First-principles data

rVV10 predicts that a 2D slab of S4SnTe (C2/m, monoclinic) (thickness of 3 layers) has a CBM effective mass of 0.44 m₀.
DFT-HSE06 gives Ge2PSb3Zn2 (C2, monoclinic) (remark: doubtful) a CBM effective mass of 0.05 m₀.
HSE06+D3 predicts that a 2D slab of InSiTe3 (P-31m, trigonal) (thickness of 3 layers) has a CBM effective mass of 0.28 m₀.
DFT-r2SCAN gives Sr2TaNbO7 (Amm2) a CBM effective mass of 0.77 m₀.
r2SCAN+D3(BJ) gives S4Sb6Te5 (C2/m, monoclinic) a CBM effective mass of 0.22 m₀.
DFT-PBEsol gives AsN2PSr4Zn2 (Pm, monoclinic) a CBM effective mass of 0.65 m₀.
DFT (LDA) predicts that Na2MgSnSe4 (I-4) has a CBM effective mass of 0.22 m₀.
DFT-r2SCAN gives Cl2PtTe (P-1, triclinic) a CBM effective mass of 0.58 m₀.